Computed values

Crystal, Space group, Case, Theory, Remark, Result
tetragonal Ta, No. 136, "interstitial H atom (H_i), H2 partial pressure of 1 bar, provided no compound precipitates", PBEsol on rescaled r2SCAN geometries, "beyond the dilute limit, so only a formal value", log10 of the hydrogen solubility (atoms per host atom) at 100 °C 5.2; log10 of the hydrogen solubility (atoms per host atom) at 400 °C 1.1; log10 of the hydrogen solubility (atoms per host atom) at 800 °C -0.7
Sn-alloyed BaZrO3 perovskite with 6 Sn on the Zr sublattice per 8 formula units, -, "single SQS, zero stress, space group P4/mmm", r2SCAN+rVV10, not checked against measurements, ECN of Sn 6; largest deviation of Sn from its ideal lattice site 0.00 Å; average bond length dav of Zr 2.085 Å; minimum bond length around Zr 2.076 Å; ECN of Zr 6; largest deviation of Zr from its ideal lattice site 0.00 Å
S/CoAl(110) (Al–Co-terminated surface), -, "1.5 × 10¹⁴ S atoms/cm², lowest-energy position", RPBE on rescaled rev-vdW-DF2 geometries, the same calculation in rev-vdW-DF2 missed its lab check on pure metals, ΔE_ads for H2S(g) + * → S* + H2(g) (negative if exothermic) -1.61 eV
reaction SiCl4* → SiCl3* + Cl* on Si-terminated NiSi2(111) precovered with 5.2 CH2CHCH2 per nm², -, surface cell area 1.15 nm², r2SCAN+rVV10//rev-vdW-DF2, "the same calculation in rev-vdW-DF2 missed its lab check on clean surfaces' barriers; the layer has a lower arrangement that the search missed; the surface itself rearranges; the search may have missed a lower arrangement of the layer; the barrier may be too low, as DFT didn't follow the whole path", ETS relative to the gas-phase reactant 1.94 eV
interstitial H near the β-Ga2O3(-201)/a-Al2O3 interface, -, "0.2 Å into the β-Ga2O3 from interface 1, bonded to 1 O at charge +1, bonded to 3 Al at charge -1", HISS, one site in one model; one charge is only metastable; includes a wider rearrangement of the stack; not converged with the cell's size; the same calculation in HSE06 missed its lab check, (+1/0) trap energy level above the β-Ga2O3 valence band (ET − EV) 6.62 eV
tetragonal (P42/nmc) Hf0.5Zr0.5O2 with Ba on 3.12% of the cation sites and compensating vacancies on 1.56% of the O sites, -, "clamped to the polar phase's (001) plane at -1% biaxial strain, in its own lowest orientation, one quasi-random Zr16Hf15BaO63 cell", GGA-PBEsol, "the same calculation in r2SCAN+rVV10 missed its lab check; the tetragonal cell is distorted, and is tetragonal only on average", "energy difference from the polar Pca2_1 film, E − E_film(Pca2_1) 46.3 meV per formula unit"
bare InP(110), -, "reaction H2 → H* + H* (dissociative adsorption), 1.47 nm² cell", r2SCAN+rVV10, not checked against measurements, "pre-reaction adsorption energy, negative when bound -0.10 eV; ΔE_rxn from the separated reactants to the product 0.16 eV; reaction energy relative to the separated reactants, product at the best site found -0.28 eV"
clean NiSi(010) slab (Miller indices referred to the Pnma cell with b shortest), -, "C atom (bonded to H, 2 C and Ru, and to Ni of the surface) of intact adsorbed Ru(EtCp)2, θ = 0.44 nm⁻²", r2SCAN ΔSCF on r2SCAN+rVV10 geometries, "not checked against measurements; the thin slab distorts; the surface is metastable, as it has a lower form; partly dissociated, with a bond stretched by over 18%", "C 1s core-level shift (CLS), vacuum-aligned by adding the adsorbate-free surface's work function, referenced to C bonded to H, 2 C and Ru in an isolated Ru(EtCp)2 molecule (heavy-neighbour distances 1.43, 1.43 and 2.18 Å) -0.55 eV; initial-state part of the C 1s shift (relative to C bonded to H, 2 C and Ru in gaseous Ru(EtCp)2, 1.43, 1.43 and 2.18 Å from its heavy neighbours, after adding the adsorbate-free surface's work function) 1.92 eV; final-state (screening) part of the C 1s shift (relative to C bonded to H, 2 C and Ru in gaseous Ru(EtCp)2, 1.43, 1.43 and 2.18 Å from its heavy neighbours, after adding the adsorbate-free surface's work function) -2.47 eV"
zircon-type ZrSiO4, -, "F-for-O substitution neighboring an Y-for-Zr substitution (FO–YZr), charge 0, atom: F with 1 Si at 1.66 Å, 1 Y at 2.33 Å and 1 Zr at 2.49 Å, part of the defect", HSE06 ΔSCF on r2SCAN geometries, "such values missed their lab check, which had only other elements", ΔEB(F 1s) relative to F_O (q = +1) -0.32 eV
"one H2 molecule on free-standing graphene with a 16-atom hole (four rings, fused as in pyrene) whose 10 rim atoms are replaced by O", -, -, HSE06-D3(BJ) on r2SCAN+rVV10 geometries, "r2SCAN+rVV10 missed its lab check on the few such cases measured; partly strain, at r2SCAN+rVV10's lattice constant", energy difference between the permeation transition state and the physisorbed state 0.012 eV
amorphous InGaZnO4 with 6.9 OH per nm², -, "Pt atom (bonded to 4 C, and to 2 O of the surface) of intact adsorbed Pt(MeCp)Me3, coverage 0.86 per nm²", PBEsol ΔSCF on r2SCAN+rVV10 geometries, "its lab check passed, but had no case like this; one small patch, and a learned potential made the glass; the surface is metastable, as it has a lower form; partly dissociated, with a bond stretched by over 18%; its calibration, in a metal, may not carry over; a bond of the surface opens; less sure for a transition metal in a compound", "Pt 4f7/2 core-level binding energy (CLBE, from the surface's pre-adsorption vacuum level, aligned to one measured peak) 77.88 eV"
V_O+H complex in a-InSbO with In:Sb = 5:1, -, average over sites, HISS, a learned potential made the glass; not checked against measurements; in r2SCAN it would probably ionise first at some sites, "lowest single-hop barrier from metal-bound H to hydroxyl, charge state +1 1.10 eV; lowest saddle-point energy relative to the initial site for one H hop between metals, q = +1 1.90 eV"
bare Re(0001), -, "ordered monolayer of the amine C10H6F17N (R-NH2 → RNH2*, R = 1H,1H,2H,2H-perfluorodecyl), 3.05 molecules per nm², 1 per cell", optB88-vdW on rev-vdW-DF2 geometries, not checked against measurements, SAM formation energy per molecule vs the unfunctionalized surface and gas-phase precursor (negative if exothermic) -2.17 eV
amorphous gallium zinc oxide with an atomic Ga:Zn ratio of 5:1, -, "O atom (neighbours Ga at 1.89 Å (which has 4 O), Ga at 1.91 Å (5 O), Ga at 2.05 Å (5 O); 2.55 Å from the defect) at an O vacancy (charge +2; the missing O was bonded to 3 Ga and 1 Zn; nearest metals Ga at 1.9 Å, Ga at 2.3 Å, Zn at 2.5 Å, Ga at 2.8 Å and Ga at 3.0 Å)", HSE06 ΔSCF on r2SCAN geometries, "not checked against measurements; a learned potential made the glass; includes a lasting rearrangement of the glass; without the cell's charged background, about 0.2 eV higher per unit of positive charge", O 1s binding energy relative to the average for oxygen in the defect-free film 0.57 eV
alpha-quartz SiO2, -, "F-for-O substitution neighboring a S-for-O substitution (FO–SO), charge 0, spin 1/2, about C1 symmetry, nucleus: Si with 2 O at 1.62 to 1.64 Å and 1 S at 2.11 Å, with the most spin", DD-PBE0 on HSE06 geometries, this charge is never the stable one; the isotropic part lacks core polarization, ²⁹Si Fermi contact term -1086 MHz; anisotropic ²⁹Si hyperfine constant b (A∥ = a + 2b) -62.2 MHz
otherwise Cl-covered Si(001)-2×1, -, "band of the Se-H stretch of weakly hydrogen-bonded SeH bonded to Si (one mode per cell) at the reacting site after the step H2Se(g) → SeH* + H* (at the two atoms of one dimer (bare Si and bare Si)), 2.4 nm² cell", rev-vdW-DF2, the product may have lower forms, average length of the stretching bonds 1.491 Å
amorphous gallium zinc oxide with an atomic Ga:Zn ratio of 2:1, -, "Zn atom (bonded to 4 O; 3.74 Å from the defect) at an O vacancy (charge 0; the missing O was bonded to 2 Ga and 2 Zn; nearest metals Zn at 1.6 Å, Zn at 1.6 Å, Ga at 1.9 Å, Ga at 2.5 Å and Ga at 3.5 Å)", r²SCAN, such values missed their lab check; a learned potential made the glass, C_Q (e²qQ/h) of ⁶⁷Zn 13.5 MHz; quadrupolar asymmetry parameter ηQ 0.85
amorphous gallium zinc oxide with an atomic Ga:Zn ratio of 1:1, -, "O atom (bonded to 2 Ga and 1 Zn; 2.53 Å from the defect) at interstitial H (charge +1; as a hydroxyl; nearest metals Zn at 2.3 Å, Ga at 2.3 Å, Zn at 2.4 Å, Ga at 2.6 Å and Ga at 2.6 Å)", LAK on r2SCAN geometries, such values missed their lab check; a learned potential made the glass, electric quadrupole coupling constant C_Q of the O-17 nucleus 5.52 MHz
amorphous indium gallium oxide with an atomic In:Ga ratio of 2:1, -, "O atom (bonded to 3 In and 1 Ga at 1.86 to 2.38 Å), defect-free, melt-quenched sample 8", HSE06 on r2SCAN geometries, "such values missed their lab check; a learned potential made the glass; the sign means little, as η is near 1", electric quadrupole coupling constant C_Q of the O-17 nucleus 2.34 MHz
"V-substituted 4H-SiC (P63mc, dopant concentration 7.6×10²⁰ cm⁻³, 1.56% of Si positions)", -, "neutral dopants periodically arranged on quasi-cubic sites (4 C neighbors, Cs symmetry), undoped lattice constants from r2SCAN, SOC omitted", LAK on r2SCAN geometries, "not checked against measurements; another form is close in energy, and other methods may prefer it", shift on doping of the fourth-lowest level into which the conduction band edge splits (minority spin) 0.088 eV; spectral weight of the fourth-lowest level into which the conduction band edge splits (minority spin) 13 %
zinc-blende SiGe, F-43m, "interstitial F next to interstitial O, an ordered alloy, charge 0, spin 1/2, about Cs symmetry, nucleus: Si with 1 O at 1.62 Å, 1 F at 1.69 Å and 2 Ge at 2.37 Å, 2.85 Å from the atom with the most spin", HSE06, this charge is never the stable one; sensitive to the k-mesh; the isotropic part lacks core polarization, weakest principal silicon-29 hyperfine coupling 1.43 MHz; median-magnitude eigenvalue of A(²⁹Si) 16.9 MHz; ²⁹Si A-tensor eigenvalue of greatest magnitude 17.3 MHz
amorphous In-Zn oxide (In:Zn = 2:1), -, "O atom (bonded to 3 In and 1 Zn at 1.96 to 2.44 Å), defect-free, quenched sample 3", HSE06 on r2SCAN geometries, "such values missed their lab check; a learned potential made the glass; the sign means little, as η is near 1", electric quadrupole coupling constant C_Q of the O-17 nucleus -3.38 MHz
Hf interstitial in a-HfO2, -, "+4 charge state, average over supercells", PBEsol on r2SCAN geometries, "not checked against measurements; a learned potential made the glass; a lower path may be missing; the glass settles at the lowest site, which raises the barrier", barrier for 10 Å migration out of its deepest site 4.63 eV
hexagonal CdS, No. 186, "wurtzite phase, under pure shear stress on the (0001) plane in the [1-100] direction", GGA-PBEsol, -, shear stress based on instantaneous area at a shear strain γ of 21% 2.52 GPa; shear stress based on instantaneous area at a shear strain γ of 24.5% 2.67 GPa; shear stress based on instantaneous area at a shear strain γ of 28% 2.71 GPa; shear stress based on instantaneous area at a shear strain γ of 29.8% 2.67 GPa; shear stress based on instantaneous area at a shear strain γ of 31.5% 2.60 GPa
interstitial O atom near the interface of a SiO2 layer on Si(111), -, "0.6 Å into Si from interface 1, q=0 bonding 2 Si, q=-2 bonding 2 Si, EF at VBM(Si), O2 molecule reservoir", HSE06, one site in one model; its rebonding leaves an atom further out short of a bond; not checked against measurements, E_form(q = -1) -0.14 eV
aqueous cleavage of the Ti-N bond of Ti(OOH)(OH)2-NHTi(OH)3 (a cluster model of titanium nitride in peroxide) by HO2⁻ (keeping its O-O bond), -, "with 3 more explicit water molecules and 1 mol dm⁻³ etchant, entering group attaches to the metal first, not the most favourable route found", LC-ωPBE-D3(BJ)/SMD//B3LYP-D4, "this method missed its lab check; the metal has fewer neighbors than in many solids, so may react far more easily than its film; the metal may hold too few waters; ωB97M-V's barriers on metals are below measured ones; forms with a further bridge, which can be much lower, were left out", largest free energy barrier at 25 °C measured from the reactants or any preceding minimum 47.3 kJ mol⁻¹
gaseous PtCl2(tmeda), -, name: dichloro(tetramethylethylenediamine)platinum, G0W0@ωB97X-D3(BJ)//ωB97X-D3(BJ), not checked against measurements, "EB of occupied level 25 (numbered from the HOMO, degenerate levels grouped) 23.7 eV; EB of occupied level 26 (numbered from the HOMO, degenerate levels grouped) 25.4 eV; EB of occupied level 27 (numbered from the HOMO, degenerate levels grouped) 29.7 eV; EB of occupied level 28 (numbered from the HOMO, degenerate levels grouped) 30.3 eV"
NbSi2, P6222, "Ru migration by the vacancy mechanism, on Nb's site, paired with a vacancy of Nb", PBEsol on r2SCAN geometries, the same calculation in r2SCAN missed its lab check; an upper bound, activation energy of diffusion at a fixed vacancy concentration 4.81 eV
hydroxylated (0001) surface of α-Al2O3 at a bridging OH coverage of 15.3 nm⁻², -, "band of the bend of OH bonded to two Al (mixed with the Al-O stretch of O bonded to two Al and Zn; the 3rd highest in wavenumber of 4 such; 4 modes per cell) at the reacting site after the step O-SiMe3* + ZnEt2 → O-ZnEt* + SiMe3Et (earlier: SiMe3(NMe2) binds at O-H and loses NMe2 as HNMe2), cell area 1.4 nm²", r2SCAN+rVV10, "such values missed their lab check in r2SCAN+rVV10; the product may have lower forms; less sure, as it couples to atoms that were held", mean harmonic wavenumber weighted by IR intensity 811 1/cm; harmonic wavenumber with deuterium substituted for hydrogen 713 1/cm
amorphous indium gallium zinc oxide with an atomic ratio of In:Ga:Zn = 2:1:3, -, "O atom (of a hydroxyl; neighbours Ga at 2.00 Å (which has 5 O), Zn at 2.04 Å (4 O), In at 2.35 Å (6 O); H at 0.974 Å; 0.97 Å from the defect) at interstitial H (charge +1; as a hydroxyl; nearest metals Ga at 2.4 Å, In at 2.5 Å, Zn at 2.6 Å, Zn at 2.7 Å and In at 3.2 Å), broadening width 1 eV, energies corrected to reproduce the experimental peak in ZnO", r2SCAN with half a core hole, such values missed their lab check; a learned potential made the glass; includes a lasting rearrangement of the glass, "O K-edge onset energy (σ = 0.25 Mb) 533.81 eV; O K-edge absorption centroid position in the 528–548 eV window 540.35 eV; E_peak (O K-edge XAS, peak 1 of 4) 536.4 eV; O K-edge XAS peak position (peak 2 of 4) 538.9 eV; hν at O K-edge XAS peak 3 of 4 540.9 eV; energy position of peak 4 of 4 in the O K-edge X-ray absorption near-edge structure 543.6 eV"
elementary step *Al(N(CH3)2)3Cl → *Al(N(CH3)2)3 + *Cl over the Al-terminated Ni2Al3 (10-11) facet, -, -, rev-vdW-DF2, -, "TS Al···Cl distance (bond cleavage) 2.49 Å; magnitude of the TS imaginary frequency with the slab atoms held fixed 36 1/cm; q_ads(TS), net Bader charge -1.28 e; ZPE correction to Ea,fwd -0.08 eV"
"SiH3CH3 on CoSi2(111), Si termination, precovered with 3.4 (EtCp) per nm²", -, surface cell area 1.49 nm², RPBE//rev-vdW-DF2, the same calculation in rev-vdW-DF2 missed its lab check on clean surfaces; the layer has a lower arrangement that the search missed, "adsorption energy, with more negative values meaning stronger binding 0.18 eV"